{"formula": "Al3In4PAs6", "sg": "No. 160", "xc": "SevenNet-0 (machine-learned potential)", "C44 [GPa]": 18.49, "Voigt-Reuss-Hill Poisson ratio ν_VRH": 0.322, "Vickers hardness H_V from an empirical formula [GPa]": 3.262, "longitudinal sound speed in the polycrystalline material [km s⁻¹]": 4.242, "transverse elastic wave velocity in the polycrystal [km s⁻¹]": 2.172, "Debye characteristic temperature from elastic data [K]": 243.2}
{"formula": "lead cadmium selenide (PbCdSe2)", "sg": "No. 123", "xc": "revTPSS", "electronic DOS in a window of about ±0.2 eV centered on the Fermi energy [states/eV per atom]": 0.512}
{"formula": "WPbO4", "sg": "P213", "case": "on the lattice of WSnO4", "xc": "GGA-PBEsol", "hole effective mass (harmonic mean over directions) [m_e]": 4.337}
{"formula": "Mg4Pt2PdAg", "sg": "R-3m", "xc": "r2SCAN+rVV10+SOC", "electronic DOS in a window of about ±0.2 eV centered on the Fermi energy [states/eV per atom]": 0.320}